Calculated properties

Al5SiP4 in #160 by r²SCAN → formation energy -0.50 eV per atom
BeSiF6 in R-3, temperature: 300 by r²SCAN → lattice thermal conductivity along c at 300 K by the Boltzmann equation in r2SCAN 5.81 W/(m K)
CaBe2As2 in #164 by r²SCAN → magnetic moment 0.00 μB per atom
Al4Si3O12 in #220 by HSE → calculated least direct gap 5.74 eV, density 1.52 g/cm³, energy above competing phases 314 meV/atom
thallium metaborate (TlBO2) in #76 by r²SCAN → bulk modulus 22 GPa
(110)-oriented RuTa2O6 surface in #136 by r²SCAN → surface energy 1.43 J/m²
In4AsP3 in #121 by r2SCAN+rVV10 → lattice thermal conductivity in its best direction at 300 K by the Boltzmann equation in r2SCAN 36.02 W/(m K)
CaLa2ZnTi2O9 in P21/c by HSE → volume 11.9 Å³ per atom
pyrochlore-type indium disilicate, wavelength: 248, thickness: 2000, diameter: 80, bias: 5, gap: HSE06, bands: semilocal by AMSET (on r2SCAN's bands) → mobility of electrons in the photodiode 106.4 cm²/(V s), mobility of holes in the photodiode 4.3 cm²/(V s)
Mg2NbO2F3 in #6 by r²SCAN → shear modulus 54.5 GPa, Young's modulus 134 GPa
NaCl-type radium oxide by r²SCAN → magnetic moment 0.00 μB per atom
BiFe2SbO6 in #146 by r2SCAN+U → bulk modulus 71 GPa
TaMo2 in P-3m1, (21-30) surface by r²SCAN → surface energy 3.16 J/m²
antifluorite lithium telluride, carriers: holes, per-atom: 0.1 by r²SCAN → superconducting temperature with 0.1 holes per atom in r2SCAN 0.3 K, superconducting temperature by anisotropic theory with 0.1 holes per atom in r2SCAN 0.4 K, electron-phonon coupling λ with 0.1 holes per atom in r2SCAN 0.39, logarithmic mean energy of the phonons that couple with 0.1 holes per atom in r2SCAN 13.2 meV
AlMoO3 in #160 by r2SCAN+U → shear modulus 88 GPa, Young's modulus 233 GPa
CrRh3O6 in #7 by Boltzmann equation in r2SCAN → share of the lattice thermal conductivity that is tunnelling between modes at 300 K by the Boltzmann equation in r2SCAN 1.00 %, mean width of the phonons, as a share of their frequency, at 300 K by the Boltzmann equation in r2SCAN 0.50 %